DFT results

tetragonal CaSO4 (calcium sulfate) [P41212] by r²SCAN+rVV10 => density 3.01 g/cm³, cohesive energy 5.19 eV/atom; vs measured: CaSO4 (Cmcm): cohesive energy = 2887.8 kJ/mol, or 4.9883 eV per atom (298 K, standard enthalpy of atomisation); CaSO4 (anhydrite, Cmcm): density = 3 g/cm³ (from specific gravity)
Hf3RhO [Cmcm], (130) surface by DFT (PBEsol) => work function 3.97 eV